Compound & Space group & System & Theory & Remark & Electron effective mass [m_e] & experiment \\
\hline
GeSSe & C2/m & - & rev-vdW-DF2 & - & 0.53 & - \\
MgYCuAsP & P3m1 & 1 + 1 superlattice & vdW-DF2 & - & 0.62 & - \\
MgCdZnHgSe$_4$ & Pm & m/n superlattice, m = 2, n = 2 & DFT-PBEsol & - & 0.06 & - \\
YScN$_2$ & P4/mmm & m/n superlattice, m = 1, n = 1 & MS-B86bl & doubtful & 0.21 & - \\
BaAlSnH & P3m1 & - & TASK & - & 0.34 & - \\
CdHgC$_2$N$_4$ & P$\bar{3}$m1 & m/n superlattice, m = 3, n = 3 & DFT (r2SCAN) & - & 1.07 & - \\
ZnGePSb & Cc & - & MS0 & doubtful & 0.06 & - \\
wurtzite gallium(III) phosphide & - & - & hybrid DFT (HSE06) & - & 0.19 & GaP (F-43m): electron mass 0.254 m_e \\